When CH2CH2I on Mo(110) with 10.7 preadsorbed F atoms per nm² (lateral cell area: 1.12 nm²) is calculated with rev-vdW-DF2 (remark: the layer rearranges into a higher form than its reference, and a lower one may exist; an adsorbed state may be short-lived; the layer has a lower arrangement that the search missed), the net Bader charge of the adsorbate is -0.17 e, the ΔWF on adsorption is -0.59 eV and the highest adsorbate normal-mode frequency (harmonic approximation) is 3053 cm⁻¹.